Formula  Method  Remark  Reaction energy (each species adsorbed separately) [eV]
CHNH(ads) → CH(ads) + NH(ads) on Si-terminated t-WSi<sub>2</sub>(112)  RPBE//rev-vdW-DF2  not checked against measurements; the surface itself rearranges  -0.98